Simulation summary

HISS run on Al-on-In substitutional defect near the amorphous HfO2/amorphous In3GaZn2O8 heterointerface, 3.3 Å into the amorphous In3GaZn2O8 from interface 1 (remark: one site in one model; shallow levels aren't counted; includes a wider rearrangement of the stack) finished: q(EF = E_VBM), a-In3GaZn2O8 = 2 e, equilibrium defect charge in the n-type limit, EF = EC of amorphous In3GaZn2O8 = 0.00 e